formula & space group & theory & formation energy from the elements [eV atom⁻¹] \\
\hline
AgBSe2 & I-42d & r²SCAN+rVV10 & -0.1 \\